First-principles data

## substitutionally Mo-doped MgZnO2 (Pmc21, 12.5% of Mg sites, 2.6×10²¹ cm⁻³), ordered alloy, periodic array of neutral dopants, at the undoped r2SCAN lattice, site symmetry 1
r²SCAN results
remark: not checked against measurements; the host is distorted throughout the cell; another form is close in energy, and other methods may prefer it
mean nearest-neighbor distance of Mo: 2.017 Å
shortest nearest-neighbor distance of Mo: 1.897 Å
longest nearest-neighbor distance of Mo: 2.292 Å
displacement of Mo from the lattice site: 0.33 Å
magnetic moment per dopant: 2 μB
mean nearest-neighbor distance of the replaced atom in the undoped host: 1.964 Å